First-principles data

At the TASK level, C16H22Se8 in P-1, No. 2 (remark: doubtful) shows an average electron effective mass of 0.75 m_0. According to r2SCAN+rVV10, a sheet of ordered MoSSe0.5Te0.5 (both in-plane lattice constants changed by +1.6%) has an average electron effective mass of 0.48 m_0.